α-cristobalite SiO₂(101) surface with 4.9 Cl atoms per nm², surface Si atom (bonded to 3 O, and to C of the adsorbate; 2.3 Å below the adsorbate-free surface's top heavy atom) beside reacted AlMe2Cl (split into CH3AlCl2 (with Cl from the slab, on Cl) and CH3 (on Si)), coverage 0.61 per nm² by r2SCAN+rVV10 (remark: other products may be lower) -> shortest bond length Si-O 1.63 Å, longest bond length Si-O 1.64 Å, bond length Si-C (to the adsorbate) 1.83 Å
interfacial boron interstitial in coincidence-matched CoSi₂(111)/3C-SiC(111) with Si termination on both slabs, one solute atom per 1.10 nm², matched at 9:13 surface cells, rotated by 13.9°, SiC strained by 1.5% and 1.5% by RPBE (remark: not checked against measurements; an idealized interface, with no sites tried inside the SiC; it's nearly two separate defects in one place) -> segregation energy from its most stable form, which pushes one Co off its site into an interstice, in bulk CoSi2 (negative if bound) (most stable site) -1.37 eV
one additional Ar atom incorporated in an amorphous WN matrix, in one cell, at the most stable site, with nearby atoms W 2.54, N 2.64, N 2.68, N 2.69, W 3.02, W 3.19 Å away by r2SCAN (remark: a most stable site has a host atom moved to another place, and a lower one may have been missed; a learned potential made the glass) -> Bader charge of Ar -0.04 e, rough partial volume of Ar 32.6 Å³, largest displacement of a host atom (one of W) 2.06 Å
the reaction Ti(CH3)2Cp2(g) + 2 SiH3N(CH3)2(g) → TiSi2(s) + 2 CpH(g) + 2 CH3NCH2(g) + 1/2 C2H4(g) + 3 H2(g) + CH4(g) by ωB97M-V with measured sublimation enthalpies and rev-vdW-DF2's formation energy of the solid (remark: this method missed its lab check) -> reaction enthalpy at 298 K 2.07 eV
the reaction H2* → 2 H* on Si-terminated tetragonal WSi2(112) precovered with 9.6 N per nm², 1.24 nm² cell by RPBE//rev-vdW-DF2 (remark: the surface itself rearranges; the layer rearranges into a lower form than its reference; the layer has a lower arrangement that the search missed; counts from the reactant's rearranged layer; the top may be too high, as its layer is in a higher form than the reactant's; may include a further rebuilding of the surface) -> activation barrier from the adsorbed reactant 1.56 eV
CH₃C(O)OOH + SiF₃(AsH₂) → CH₃COOH + SiF₃(OAsH₂) (in water), undissociated molecules at 1 mol/L in pure water, no explicit solvent by DLPNO-CCSD(T)/CBS//B3LYP-D4 plus ωB97M-V/SMD solvation (remark: checked against only a few measurements) -> Gibbs energy of reaction at 25 °C -398.6 kJ/mol
(100)-oriented Si₀.₅Ge₀.₅ in the 2×1 dimer reconstruction with one chemisorbed H at every dimer atom, surface Si atom (bonded to Si and 2 Ge, and to Ga of the adsorbate; level with the adsorbate-free surface's top heavy atom) beside the adsorbed product of the step Si-H* + GaMe3 → Si-GaMe2* + CH4, coverage 0.82 per nm² by r2SCAN on r2SCAN+rVV10 geometries (remark: one random arrangement of the alloy; the product may have lower forms) -> Bader charge of Si (ground state) 0.08 e, Bader charge of Si (with the core hole, counting its charge) -0.89 e
SiHCl₃/CoSi₂(111) (Si termination, PF₃ precoverage 1.8 nm⁻²), 1.12 nm² cell by rev-vdW-DF2 -> net Bader charge on the adsorbate -0.03 e, work function change on adsorption -0.33 eV, highest harmonic wavenumber of the adsorbate 2236 cm-1
monoclinic HfO₂, nearest-neighbor C_O–La_Hf pair, charge -2, spin 1/2, on the O site with 4 Hf at a mean 2.20 Å, about C1 symmetry, nucleus: Hf with 6 O at 2.09 to 2.26 Å and 1 C at 2.20 Å, 2.2 Å from the atom with the most spin by HSE06 (remark: the isotropic part lacks core polarization) -> principal ¹⁷⁷Hf hyperfine value (smallest in size) -20.4 MHz, principal ¹⁷⁷Hf hyperfine value (middle in size) -22.3 MHz, principal ¹⁷⁷Hf hyperfine value (largest in size) -23.5 MHz
monoclinic InGaZnO₄ in P2/m, nearest-neighbor Zn_Ga–Vac_Ga pair, with its cations ordered, net spin 4 μB at charge +2 and 3 μB at charge +1 by DD-r2SCAN (remark: the same atoms are lower as another defect; the carrier changes its orbital on the way; from an extrapolated curve; such barriers missed their lab check, and real ones can be far lower) -> classical capture barrier from the configuration-coordinate curves (electron capture at charge +2) 0.74 eV, classical capture barrier from the configuration-coordinate curves (hole capture at charge +1) 0.01 eV
rutile TiO₂, Hg_Ti, charge -1, spin 1/2, about Ci symmetry, nucleus: O with 3 Ti at 1.93 to 1.99 Å, 4.59 Å from the atom with the most spin, mean of 4 alike by HSE06 (remark: this charge is never the stable one) -> isotropic ¹⁷O hyperfine coupling a -1.95 MHz, axial ¹⁷O hyperfine coupling b (A∥ = a + 2b) -2.09 MHz, quadrupole coupling eQVzz/h of ¹⁷O 1.77 MHz, field-gradient asymmetry η 0.72, net spin on the atom (in its Voronoi cell) 0.012 electrons, net p spin on the atom (in its PAW sphere) 0.011 electrons
Hf in P63/mmc, interstitial Cl, under 1 bar each of HCl and H2, if no compound forms by r2SCAN+rVV10 on rescaled r2SCAN geometries (remark: not checked against measurements) -> log10 of the solubility in Cl atoms per host atom (100 °C) -5.7, log10 of the solubility in Cl atoms per host atom (400 °C) -5.6, log10 of the solubility in Cl atoms per host atom (800 °C) -5.4
zinc-blende GaAs in F-43m, C on As's site next to a vacancy of As, charge 0, C1 symmetry, local vibrational mode: the highest of 3, mainly a stretch of Ga-C by r2SCAN -> isotope shift of the harmonic wavenumber (¹³C in place of ¹²C at the defect's C) -22.4 cm-1
non-crystalline In-Ga oxide of metal composition In:Ga = 1:5, Ga atom (bonded to 6 O; 3.74 Å from the defect) at interstitial H (charge -1; as H on metal; nearest metals Ga at 1.7 Å, In at 1.8 Å, Ga at 2.3 Å, In at 2.8 Å and Ga at 3.6 Å) by LAK on r2SCAN geometries (remark: such values missed their lab check; a learned potential made the glass; usually not the lowest form at this charge) -> quadrupole coupling C_Q of ⁷¹Ga 8.2 MHz
saddle point for B migration into the Rh(110) surface, 1.6 B atoms/nm², between its most stable site on the surface and that up to 2.15 Å deep by rev-vdW-DF2 -> vibrational frequency of B in the fixed host (lower of two modes across the path) 414 cm⁻¹, vibrational frequency of B in the fixed host (higher of two modes across the path) 650 cm⁻¹
cubic ZrN in Fm-3m, Sᵢ, most stable site, S takes a site of N and pushes that atom out, S next to 6 Zr, host N displaced off the lattice sites by r2SCAN -> shortest S-Zr distance 2.46 Å, distance of S from the nearest ideal N site (a vacated one) 0.02 Å
alpha-Al₂O₃, nearest-neighbor C_Al–Zn_Al pair, charge +1, spin 1/2, about C1 symmetry, nucleus: O with 2 Al at 1.83 to 1.91 Å and 1 Zn at 1.94 Å, with the most spin by r2SCAN on HSE06 geometries (remark: in a test radical the isotropic part was over 25% off the all-electron value) -> isotropic ¹⁷O hyperfine coupling a -87.6 MHz, axial ¹⁷O hyperfine coupling b (A∥ = a + 2b) -106 MHz
product complex of the gas-phase protolysis Rh(Me-amd)(CO)2 + HBr → RhBr(CO)2 + HMe-amd, singlet; HMe-amd: N,N'-dimethylacetamidine, Me-amd: N,N'-dimethylacetamidinate by PW6B95-D3(BJ)//ωB97X-D3(BJ) (remark: not checked against measurements) -> enthalpy at 298 K relative to the separated reactants -151.6 kJ/mol
wurtzite AlN in P63mc, Ag on Al's site, charge +1, 3 unpaired electrons by r2SCAN + T-matrix (remark: not checked against measurements; the defect's scattering is probably a little low; a charged defect's resonance can depend on the cell's size; leaves out scattering by the defect's spin or reorientation) -> lowest resonant phonon-scattering frequency (sharp or broad, from the scattering phase shifts) 3.3 THz
the aqueous cleavage of the Si-N bond of SiF3-NHSi(OH)3 (a cluster model of silicon nitride) by water (helped by H3PO4), 3 further explicit waters, etchant at 1 mol/L, associative path by LC-ωPBE-D3(BJ)/SMD//B3LYP-D4 (remark: this method missed its lab check) -> Gibbs energy of the reactant complex relative to the separated reactants (25 °C) 16.5 kJ/mol, Gibbs energy of the first transition state relative to the separated reactants (Si-O forms, 25 °C) 28.5 kJ/mol, Gibbs energy of the first intermediate relative to the separated reactants (adduct, 25 °C) 4.7 kJ/mol, Gibbs energy of the second transition state relative to the separated reactants (H transfer, 25 °C) 19.4 kJ/mol, Gibbs energy of the second intermediate relative to the separated reactants (adduct, 25 °C) -15.4 kJ/mol, Gibbs energy of the third transition state relative to the separated reactants (Si-O forms, 25 °C) -0.7 kJ/mol
hexagonal TaSi₂ in P6₂22, Os_Ta by r2SCAN -> Bader charge of Os -1.01 e, magnetic moment of Os 0 μB, relaxation volume -5.4 Å³, shortest Os-Si distance 2.57 Å, shortest Os-Ta distance 3.25 Å
a-Al₂O₃/a-SiO₂ stack, Al atom (bonded to 3 O at 1.80 Å; 1.8 Å from the defect's centre; 2.2 Å into the amorphous Al2O3 from the interface) at an O vacancy (charge +1; spin moment 1 μB; 2.6 Å into the amorphous Al2O3 from the interface) in a stack by r2SCAN ΔSCF on HSE06 geometries (remark: atoms' shifts narrowly missed their lab check; one small model of the interface; the mean of any spin-split line; the frozen core made Al's shifts 12% off in test molecules; not converged with the cell's size) -> core-level Al 2p binding-energy shift (relative to the mean line inside the amorphous Al2O3 without the defect) 0.15 eV
(0001) face of beta-Si₃N₄ carrying 6.0 NH₂ and 6.0 NH groups per square nanometer, etch step (*N)2(*NH)Si(CH3) + HF(g) → (*N)2(*NH)SiF + CH4(g) (HF replacing CH3), 1.50 nm² cell by r2SCAN+rVV10 -> change in the cell's outward dipole (after the step, with any gaseous product gone, from the surface before the step) -0.18 e Å
antimonselite (Sb₂Se₃), Bi_Se, on the 4c site with 3 Sb neighbours at a mean 2.87 Å by HSE06 (remark: a lower state may be missing; not checked against measurements) -> highest stable charge 1 e